According to r2SCAN+rVV10, a surface Mo atom (bonded to H and 10 Mo, and to C and In of the adsorbate; 0.3 Å above the adsorbate-free surface's top heavy atom) beside the adsorbed product of the step InMe3 → InMe2* + Me* on bare Mo(110) slab (adsorbate coverage of 0.89 per nm²) (remark: the product may have lower forms) has a r(Mo-H) of 2.14 Å, a minimum bond distance r_min(Mo–Mo) of 2.74 Å, an upper end of the Mo–Mo bond-length range of 3.25 Å, a substrate–adsorbate bond distance d(Mo–C) of 2.23 Å and a substrate–adsorbate bond distance d(Mo–In) of 3.15 Å.